According to DFT-HSE06, RuZn3Tl2F12 in R-3m, #166 has a calculated smallest direct gap of 2.60 eV.
At the DFT-HSE06 level, KHSi2O5 in Pnma, #62 shows a calculated smallest direct gap of 6.98 eV and a calculated band gap in the presence of spin-orbit coupling of 6.96 eV.
At the DFT-HSE06 level, PdIrTeO6 in P-31c shows a calculated smallest direct gap of 0.63 eV.
At the DFT-HSE06 level, Sr7H12Br2 in P-6, #174 shows a calculated smallest direct gap of 4.94 eV and a calculated band gap in the presence of spin-orbit coupling of 4.76 eV.